diamond cubic Si [Fd-3m], vanadium (V, which isn't a vacancy) on Si's site, charge 0, spin 1/2, about D2d symmetry, nucleus: Si with 4 Si at 2.36 Å, 5.94 Å from the atom with the most spin, mean of 4 alike by HSE06 (remark: the ground state is unsure; sensitive to the k-mesh; the isotropic part lacks core polarization) → principal ²⁹Si hyperfine value (smallest in size) 3.33 MHz, principal ²⁹Si hyperfine value (middle in size) 3.54 MHz, principal ²⁹Si hyperfine value (largest in size) 7.31 MHz